{"compound": "AlInZn₄O₇", "space_group": "P6₃/mmc, No. 194", "method": "GGA-PBE", "remark": "without LO-TO splitting", "top zone-centre optical mode [cm^-1]": 698}